Simulation summary

Within ωB97M-V/SMD//B3LYP-D4, neutral In–N bond hydrolysis in In(OH)F(H₂O)–NHIn(OH)₂(H₂O) (InN cluster model) in water (hydrolysis in pure water, 3 additional explicit water molecules) (remark: this method missed its lab check; includes the metal's uptake of water; the metal may hold too few waters; forms with a further bridge, which can be much lower, were left out) is found to have an electronic energy of the reactant complex relative to the isolated reactants of -102.5 kJ/mol, an electronic energy of the In–N bond-breaking TS with respect to the isolated reactants of -34.9 kJ/mol and a relative electronic energy of the product complex (separated reactants set to zero) of -116.1 kJ/mol.